AlTi [P4/mmm], unsupported (001) film with a thickness of 0.61 nm, made, indices of the four-atom cell, 3 atomic layers, both faces Al-terminated; r2SCAN; relaxed interlayer distance between layers 1 and 2 from the top: 1.891 Å; relaxed interlayer distance between layers 2 and 3 from the top: 1.891 Å
HgCd2 [I4/mmm], r2SCAN structure; PBEsol + Boltzmann transport with a constant relaxation time (remark: the same calculation in r2SCAN missed its lab check on Hall coefficients for a constant mean free path; the mean Hall coefficient's sign depends on the scattering that is assumed); 295 K ordinary Hall coeff. (low field, B along a, − for electrons, + for holes): -0.295 ×10⁻¹⁰ m³/C; ordinary Hall resistivity per unit field ρH/B at 295 K for weak B along c (negative for electron-like conduction): -0.702 ×10⁻¹⁰ m³/C; ordinary Hall coefficient R0 in the weak-field limit at 295 K, averaged over directions (negative for electron-like carriers): -0.431 ×10⁻¹⁰ m³/C